Calculated properties

R3m-structured InGaZnO4 with 4.9×10²⁰ Si atoms per cubic centimeter in place of 4% of its Ga atoms, periodically doped crystal with unmixed Ga and Zn layers, dopants neutral, r2SCAN cell kept as before doping
functional: r²SCAN
remark: not checked against measurements
average linear lattice expansion if the cell were free to relax: -0.024 %
relative c-axis expansion expected on cell optimization: -0.080 %
strain normal to the c axis if the cell were allowed to relax: 0.004 %
doping-induced linear strain coefficient β (ε = βN): -0.49 Å3
calculated bandgap shift caused solely by the dopants' lattice strain: 0.004 eV

2H-MoS2 (P63/mmc) with N on 2.08% of the S sites (7.7×10²⁰ cm⁻³), bulk layered crystal, periodic array of neutral dopants, at the undoped r2SCAN+rVV10 lattice
functional: r²SCAN+rVV10
remark: not checked against measurements
average linear lattice expansion if the cell were free to relax: -0.230 %
relative c-axis expansion expected on cell optimization: -0.483 %
strain normal to the c axis if the cell were allowed to relax: -0.104 %
doping-induced linear strain coefficient β (ε = βN): -3.00 Å3
calculated bandgap shift caused solely by the dopants' lattice strain: -0.024 eV

2H-MoSe2 (P63/mmc) with a substitutional Te_Se density of 3.2×10²⁰ cm⁻³ (1% of the Se sublattice), bulk layered phase, periodic dopants (q = 0), cell fixed to the undoped r2SCAN+rVV10 lattice
functional: r²SCAN+rVV10
remark: not checked against measurements
average linear lattice expansion if the cell were free to relax: 0.096 %
relative c-axis expansion expected on cell optimization: 0.160 %
strain normal to the c axis if the cell were allowed to relax: 0.064 %
doping-induced linear strain coefficient β (ε = βN): 2.97 Å3
calculated bandgap shift caused solely by the dopants' lattice strain: 0.007 eV